First-principles data

ordered In0.5Al0.5P0.5Sb0.5 (R3m, No. 160), (11-20)-oriented surface, 4.2 Å thin film by r²SCAN+rVV10 => specific surface energy 0.45 J/m2
CaGe2PdPt (P4/nmm, No. 129) by PET-MAD-S 1.6 (machine-learned potential) => C44 24.74 GPa, Poisson's ratio ν_H in the Hill approximation 0.392, longitudinal sound speed in the polycrystalline material 3.752 km/s, transverse wave speed c_T in a polycrystalline solid 1.582 km/s, Θ_D (elastic) 199.8 K
N3Sc2Y (Cmcm, No. 63), Si_N (next to 2 Sc and 3 Y), 1 out of 18 by MACE-MPA-0 (machine-learned potential) => ΔE_sub 5.54 eV
HfN6NbZr4 (P3m1, No. 156), O_N (site 5 of 6), 1 out of 18 by OFR2 => density of states within about 0.4 eV of the Fermi energy 0.349 states/eV per atom
Pt2ScY (Fm-3m, No. 225), (110)-oriented surface, 9.5 Å thin film by LDA (remark: doubtful: it includes the strain energy of another functional's geometry) => specific surface energy 1.23 J/m2
In2Pd (Fm-3m, No. 225), (111)-oriented surface, 7.3 Å thin film by HISS (remark: doubtful) => density of states within about 0.2 eV of the Fermi energy 0.381 states/eV per atom
N4NbTiZr2 (P-6m2, No. 187), (11-20)-oriented surface, 7.6 Å thin film by HSE06 (remark: doubtful: it includes the strain energy of another functional's geometry) => specific surface energy 2.47 J/m2
ordered Hg0.25Zn0.75S0.25Se0.75 (Cm, No. 8), (010)-oriented surface, 10.0 Å thin film by r2SCAN => valence band maximum below the vacuum level 5.88 eV
Ga4InN2P2Sb (Imm2, No. 44) by r2SCAN => cell volume per atom 18.4 A^3/atom
In2Ni6SbSn (P-6m2, No. 187) by r2SCAN => cell volume per atom 15.4 A^3/atom
Ti3Ni (Cmcm), (001) surface, 6.1 Å film by vdW-DF2 (remark: doubtful: it includes the strain energy of another functional's geometry) => specific surface energy 1.63 J/m2
half-Heusler AsIrTi (F-43m, No. 216), (110)-oriented surface, 4.2 Å thin film by r2SCAN => valence band maximum below the vacuum level 4.10 eV
MnAs2F12, neutral F vacancy (site 5 of 6) in a sheet, 45-atom cell by PBEsol (remark: doubtful) => electron affinity χ 7.31 eV
LaLuO3 (P3m1), (11-20) surface, 5.6 Å film by HSE06@PBE => electron affinity χ 1.28 eV
VRh2 (Fmmm) by PET-MAD-S 1.6 (machine-learned potential) => cell volume per atom 13.6 A^3/atom
As2GaIn2Sb (I-4m2, No. 119) by MACE-MPA-0 (machine-learned potential) (remark: without LO-TO splitting) => highest phonon wavenumber at q = 0 (without LO–TO splitting) 215 cm-1